Calculated properties

crystal & symmetry & method & remark & result \\
\hline
monoclinic Ba$_{8}$Ge$_{2}$P & C2/m & DFT-r2SCAN & - & elastic constant (C46) -0.2 GPa \\
GeSi15 & P-1 & DFT-r2SCAN & - & elastic constant (C24) -3.3 GPa; elastic constant (C25) 5.2 GPa; elastic constant (C26) 6.6 GPa; elastic constant (C34) 8.2 GPa; elastic constant (C35) 3.2 GPa; elastic constant (C36) 4.1 GPa \\
orthorhombic Pt$_{3}$Cu$_{3}$Zn$_{2}$ & Pmmm & DFT-r2SCAN & - & elastic constant (C44) 94.8 GPa; elastic constant (C55) 94.1 GPa; elastic constant (C66) 96.9 GPa \\
monoclinic Mn$_{2}$Rh$_{3}$Pt$_{4}$ & C2/m & DFT-r2SCAN & - & elastic constant (C44) 132 GPa; elastic constant (C55) 91.3 GPa; elastic constant (C66) 129 GPa; elastic constant (C15) 19.8 GPa; elastic constant (C25) 5.0 GPa; elastic constant (C35) -22.0 GPa \\
orthorhombic Ca$_{3}$ZnIn$_{2}$ & Cmmm & DFT-r2SCAN & - & elastic constant (C11) 78.5 GPa; elastic constant (C12) 3.7 GPa; elastic constant (C13) 29.9 GPa; elastic constant (C22) 79.7 GPa; elastic constant (C23) 29.1 GPa; elastic constant (C33) 52.0 GPa \\
tetragonal Sc$_{2}$NiAl$_{8}$ & P4/mmm & DFT-r2SCAN & - & elastic constant (C11) 218 GPa; elastic constant (C12) 33.6 GPa; elastic constant (C13) 49.5 GPa; elastic constant (C33) 209 GPa; elastic constant (C44) 74.3 GPa; elastic constant (C66) 72.0 GPa \\
orthorhombic NiPtO$_{4}$ & Cmmm & r2SCAN+U & - & elastic constant (C44) 87.3 GPa; elastic constant (C55) 93.1 GPa; elastic constant (C66) 16.5 GPa \\
La2Ni4Zn5 & Fmmm & DFT-r2SCAN & - & elastic constant (C44) 51.6 GPa; elastic constant (C55) 49.7 GPa; elastic constant (C66) 36.6 GPa \\
orthorhombic MgSnF$_{4}$ & Cmc2$_{1}$ & DFT-r2SCAN & - & elastic constant (C44) 24.5 GPa; elastic constant (C55) 25.0 GPa; elastic constant (C66) 26.1 GPa \\
triclinic Ba$_{5}$Zr$_{2}$N$_{6}$ & P$\bar{1}$ & DFT-r2SCAN & - & elastic constant (C44) 26.9 GPa; elastic constant (C55) 27.9 GPa; elastic constant (C66) 22.5 GPa; elastic constant (C14) 0.4 GPa; elastic constant (C15) 5.4 GPa; elastic constant (C16) -2.5 GPa \\
C10H28ClN5O11S & C2 & r2SCAN+rVV10 & - & elastic constant (C46) 2.6 GPa \\
orthorhombic BaInAs & Pnma & r2SCAN+rVV10 & - & elastic constant (C11) 66.0 GPa; elastic constant (C12) 23.3 GPa; elastic constant (C13) 20.8 GPa; elastic constant (C22) 76.4 GPa; elastic constant (C23) 31.1 GPa; elastic constant (C33) 72.5 GPa \\
RhAg3Zn4 & P4/mmm & DFT-r2SCAN & - & elastic constant (C11) 154 GPa; elastic constant (C12) 103 GPa; elastic constant (C13) 115 GPa; elastic constant (C33) 119 GPa; elastic constant (C44) 70.0 GPa; elastic constant (C66) 68.4 GPa \\
cubic RuPdZnAl & F$\bar{4}$3m & DFT-r2SCAN & - & elastic constant (C11) 299 GPa; elastic constant (C12) 142 GPa; elastic constant (C44) 114 GPa \\
cubic TiCoIrGa & F$\bar{4}$3m & DFT-r2SCAN & - & elastic constant (C11) 284 GPa; elastic constant (C12) 175 GPa; elastic constant (C44) 123 GPa \\
rhombohedral ferric bromide & R$\bar{3}$ & r2SCAN+U+rVV10 & - & elastic constant (C11) 50.8 GPa; elastic constant (C12) 14.6 GPa; elastic constant (C13) 5.2 GPa; elastic constant (C33) 26.3 GPa; elastic constant (C44) 5.8 GPa; elastic constant (C14) 0.0 GPa \\
NbNiRhIn & F-43m & DFT-r2SCAN & elastically unstable & elastic constant (C11) 150 GPa; elastic constant (C12) 213 GPa; elastic constant (C44) 78.5 GPa \\
monoclinic Ba$_{3}$CaTe$_{4}$ & P2/c & r2SCAN+rVV10 & - & elastic constant (C44) 27.9 GPa; elastic constant (C55) 28.3 GPa; elastic constant (C66) 20.6 GPa; elastic constant (C15) -10.8 GPa; elastic constant (C25) 10.6 GPa; elastic constant (C35) 0.0 GPa \\
monoclinic Ag$_{2}$CuF$_{6}$ & P2$_{1}$/c & DFT-r2SCAN & - & elastic constant (C46) -11.2 GPa \\
monoclinic MnPdAu & Cm & DFT-r2SCAN & - & elastic constant (C44) 80.6 GPa; elastic constant (C55) 45.8 GPa; elastic constant (C66) 79.2 GPa; elastic constant (C15) -0.1 GPa; elastic constant (C25) 1.3 GPa; elastic constant (C35) 1.6 GPa \\
tetragonal GaGe$_{4}$V$_{20}$S$_{40}$ & I$\bar{4}$ & DFT-r2SCAN & - & elastic constant (C11) 122 GPa; elastic constant (C12) 34.3 GPa; elastic constant (C13) 41.7 GPa; elastic constant (C33) 119 GPa; elastic constant (C44) 53.1 GPa; elastic constant (C66) 46.6 GPa \\
monoclinic Ti$_{6}$C$_{5}$ & C2/m & DFT-r2SCAN & - & elastic constant (C11) 432 GPa; elastic constant (C12) 94.4 GPa; elastic constant (C13) 102 GPa; elastic constant (C22) 448 GPa; elastic constant (C23) 103 GPa; elastic constant (C33) 456 GPa \\
cubic ZnIr$_{2}$S$_{4}$ & Fd$\bar{3}$m & DFT-r2SCAN & - & elastic constant (C11) 188 GPa; elastic constant (C12) 88.3 GPa; elastic constant (C44) 59.1 GPa \\
orthorhombic Sr$_{3}$Co$_{2}$Sn$_{7}$ & Cmmm & DFT-r2SCAN & - & elastic constant (C44) 17.5 GPa; elastic constant (C55) 35.9 GPa; elastic constant (C66) 23.8 GPa \\
orthorhombic Ca$_{2}$CuIrN$_{2}$ & Pmmm & DFT-r2SCAN & - & elastic constant (C44) 44.7 GPa; elastic constant (C55) 31.3 GPa; elastic constant (C66) 29.1 GPa \\
triclinic C$_{13}$H$_{12}$O$_{2}$ & P$\bar{1}$ & r2SCAN+rVV10 & - & elastic constant (C44) 4.4 GPa; elastic constant (C55) 10.6 GPa; elastic constant (C66) 6.1 GPa; elastic constant (C14) 0.4 GPa; elastic constant (C15) 1.1 GPa; elastic constant (C16) 3.7 GPa \\
monoclinic Y$_{6}$MgAl$_{3}$ & P2$_{1}$/m & DFT-r2SCAN & - & elastic constant (C44) 25.8 GPa; elastic constant (C55) 20.6 GPa; elastic constant (C66) 36.4 GPa; elastic constant (C15) -11.6 GPa; elastic constant (C25) 7.1 GPa; elastic constant (C35) 4.0 GPa \\
triclinic SrSn$_{4}$Se$_{6}$ & P1 & r2SCAN+rVV10 & - & elastic constant (C11) 59.2 GPa; elastic constant (C12) 9.7 GPa; elastic constant (C13) 14.8 GPa; elastic constant (C22) 45.3 GPa; elastic constant (C23) 9.3 GPa; elastic constant (C33) 55.5 GPa \\
triclinic Mn$_{3}$TeO$_{8}$ & P1 & r2SCAN+U & - & elastic constant (C45) -31.1 GPa; elastic constant (C46) 4.3 GPa; elastic constant (C56) 8.4 GPa \\
monoclinic MgVN$_{2}$ & P2/c & DFT-r2SCAN & - & elastic constant (C11) 433 GPa; elastic constant (C12) 88.5 GPa; elastic constant (C13) 97.8 GPa; elastic constant (C22) 393 GPa; elastic constant (C23) 63.3 GPa; elastic constant (C33) 422 GPa \\
monoclinic Ca$_{3}$Ni$_{4}$Al$_{7}$ & C2/m & DFT-r2SCAN & - & elastic constant (C46) 3.0 GPa \\
Y4AuTeSe2 & P2/m & r2SCAN+rVV10 & - & elastic constant (C46) 22.1 GPa \\